First-principles data

- ZrO2 in the tetragonal P42/nmc phase with 6.25% silicon substitution on the cation sublattice, epitaxially strained to the (111) plane of the polar phase at +3% biaxial strain, in its own lowest-energy orientation, single Zr30Si2O64 SQS: HSE06 on r2SCAN+rVV10 geometries (remark: the same calculation in r2SCAN+rVV10 missed its lab check; the tetragonal cell is distorted, and is tetragonal only on average) energy relative to the monoclinic film -33.3 meV per formula unit